[LAK on r2SCAN geometries] a-InGaO (In:Ga = 1:2), O atom (bonded to 3 Ga at 1.89 to 1.96 Å), quenched structure 4, no defects (remark: such values missed their lab check; a learned potential made the glass): C_Q(¹⁷O) = 5.56 MHz
[rev-vdW-DF2] the reaction WO(C2H5)F3* → WOF3* + C2H5* on W(110): length of the breaking W-C bond in the transition state = 2.70 angstrom, TS imaginary mode frequency with a frozen slab (absolute value) = 156 cm-1, transition-state net Bader charge of the adsorbate = -1.79 e, ZPVE correction to the forward barrier height = -0.05 eV
[HSE06 on r2SCAN+rVV10 geometries] Nd-doped polar orthorhombic ZrO2 (Pca2₁) with Nd on 6.25% of cation sites and charge-compensating vacancies on 1.56% of O sites, epitaxially strained to the (111) plane of the polar phase at -2% biaxial strain, in its own lowest-energy orientation, single Zr30Nd2O63 SQS (remark: not checked against measurements; 4f levels left out): computed electronic band gap (counting any defect levels) = 5.14 eV
[transition-state theory on RPBE//r2SCAN+rVV10] InN (0001) surface, 2×2, In adatoms, otherwise adsorbate-free, reaction N2H4(g) → NH2* + NH2* (dissociative adsorption; NH2 goes to the In rest atom and NH2 to the In adatom) at an adatom and the nearest rest atom (bare In and bare In), cell cross-section 1.30 nm² parallel to the surface (remark: r2SCAN+rVV10 missed its lab check on barriers; a structure isn't fully relaxed): log10 k_ads→TS (k in s⁻¹) at 400 °C = 6.8, log10 k_ads→TS (k in s⁻¹) at 550 °C = 8.1, log10 k_ads→TS (k in s⁻¹) at 700 °C = 9.0
[PBEsol] amorphous InGaZnO4 with 6.9 OH per nm², band of the O-H stretch of OH bonded to Ga (one mode per cell) at the reacting site before the step O-H* + MoO2Cl2 → O-MoO2Cl* + HCl, 1.2 nm² cell (remark: one small patch, and a learned potential made the glass): ⟨d⟩ of the stretching bonds = 0.971 angstrom
[DD-PBE0 on HSE06 geometries] HfO4Zr (Pc), Sr–N complex (Sr_Hf–N_O), polar orthorhombic phase, Hf and Zr in alternate (001) planes, charge +2, spin 1/2, on the O site with 2 Hf and 1 Zr at a mean 2.11 Å, about C1 symmetry, nucleus: Sr with 7 O at 2.26 to 2.79 Å and 1 N at 2.53 Å, part of the defect, 2.53 Å from the atom with the most spin: C_Q(⁸⁷Sr) = 79.4 MHz, net unpaired spin inside the atomic Voronoi polyhedron = 0.004 electrons
[HISS] H interstitial in an amorphous In-Si mixed oxide (In:Si = 5:1 by moles of metal), mean over samples, Fermi level at the conduction band minimum, against ½H2 (remark: a learned potential made the glass; the activation energy is too high, to judge by measurements on In-Ga-Zn oxides): E_f + E_m (lowest formation energy, long-range migration barrier), q = +1 = 0.44 eV
[r2SCAN] 2H-WS2 (P63/mmc), C on S's site, net spin 0 μB at charge 0 and 1 μB at charge -1 (remark: this method missed its lab check): (−1/0) thermodynamic transition level above the valence band edge = 0.35 eV, (−1/0) thermodynamic transition level below the conduction band edge = 0.74 eV
[ωB97M-V//r2SCAN+rVV10] (10-10) surface of fluorinated wurtzite-type ZnO, 11.9 F atoms/nm², ligand transfer F* + SiBr(CH3)3 → Br* + SiF(CH3)3, which hands Br to a top Zn atom (originally bonded to 4 F and 1 O), simulation cell with a 1.34 nm² cross-section parallel to the surface (remark: not checked against measurements; the surface is metastable, as it has a lower form): adsorption energy of the reactant in the initial state, negative when bound = -0.72 eV, reaction energy at infinite separation of both reactants and products = -1.11 eV, reaction energy from the separated reactants to the adsorbed products, before desorption = -1.32 eV, desorption energy (E_des) of the gas-phase product = 0.21 eV
[HSE06] zircon-type HfO4Si, vanadium atom occupying a Hf lattice site (remark: less sure for a partly filled d or f shell; the host's gap may be too narrow; this method missed its lab check): (0/+1) thermodynamic transition level above the valence band edge = 1.13 eV, (0/+1) thermodynamic transition level below the conduction band edge = 6.12 eV, (−1/0) thermodynamic transition level above the valence band edge = 2.54 eV, (−1/0) thermodynamic transition level below the conduction band edge = 4.70 eV, (−2/−1) thermodynamic transition level above the valence band edge = 5.16 eV, (−2/−1) thermodynamic transition level below the conduction band edge = 2.08 eV
[HISS + one-dimensional multiphonon theory with HSE06 coupling] bixbyite In2O3 (Ia-3), Ru on In's site, on the In site with 6 O neighbours at a mean 2.18 Å, net spin 2 μB at charge +1 and 1 μB at charge 0 (remark: the carrier changes its orbital on the way; a real capture probably passes through an excited state; the host also self-traps holes; from an extrapolated curve; other routes probably dominate; such values missed their lab check badly, and real capture can be far faster): hole capture cross section by direct multiphonon emission at room temperature for the defect in charge state 0 = 2.5e-24 cm²
[r2SCAN+rVV10//rev-vdW-DF2] the reaction HCOOH* → HCOO* + H* on Rh(111) precovered with 9.9 F per nm², 1.01 nm² cell (remark: not checked against measurements; the slab's lower magnetic state isn't used): reaction energy E_rxn, non-interacting separate adsorbates = 0.47 eV
[r2SCAN] sapphire (Al2O3), Ag atom occupying an Al lattice site, total magnetic moment 0 μB for q = +2 and 1 μB for q = +1 (remark: the carrier changes its orbital on the way; such barriers missed their lab check, and real ones can be far lower): ΔE_b for hole capture, q = +1 (classical, from potential energy curves along the configuration coordinate) = 0.07 eV, ΔE_b for h⁺ capture (Marcus), initial charge state +1 = 0.07 eV
[r2SCAN+rVV10//rev-vdW-DF2] SiH4(ads) → SiH3(ads) + H(ads) on Me-amd-precovered (3.2 nm⁻²) Co/Si-terminated CoSi(100), 1.56 nm² cell, Me-amd: N,N'-dimethylacetamidinate (remark: the same calculation in rev-vdW-DF2 missed its lab check on clean surfaces' barriers; it may split as it lands; the layer has a lower arrangement that the search missed; the slab's lower magnetic state isn't used): forward barrier E_a,fwd, referenced to the adsorbed reactant = 0.39 eV
[HSE06] beta-Ga2O3 (C2/m), Hf on Ga's site next to a vacancy of Ga, in its lowest form at each charge (remark: not checked against measurements): minimum eigenvalue of the elastic dipole tensor P(q = -2), electron chemical potential at the VBM (positive for a defect that expands the host) = 1.7 eV, elastic dipole P_mid (intermediate eigenvalue, positive for outward expansion of the crystal), charge -2, E_F = VBM = 10.0 eV, highest principal component of the elastic dipole tensor, P_max (charge state -2, Fermi level at the valence band maximum, positive for expansion of the host) = 18.4 eV
[r2SCAN on HSE06 geometries] rock-salt MgO, Tc atom occupying a Mg lattice site, charge +2, spin 3/2, about Oh symmetry, nucleus: Mg with 6 O at 2.05 to 2.15 Å, 3.04 Å from the atom with the most spin, mean of 12 alike: magnesium-25 quadrupole coupling constant eQV_zz/h = -2.17 MHz, net unpaired spin inside the atomic Voronoi polyhedron = 0.002 electrons